Computed values

At the DD-PBE0 on HSE06 geometries level, Hf substituting for Y (HfY) in cubic Y₂O₃ (charge 0, spin 1/2, on the Y site with 6 O at a mean 2.28 Å, about C1 symmetry, nucleus: Y with 6 O at 2.24 to 2.38 Å, 3.81 Å from the atom with the most spin) (remark: hardly checked against measurements for such a metal; the orbital term is left out, and may be large; the isotropic part lacks core polarization) shows an isotropic part of the ⁸⁹Y hyperfine tensor of -22.1 MHz and a ⁸⁹Y dipolar hyperfine coupling constant T (A∥ = A_iso + 2T) of -2.69 MHz.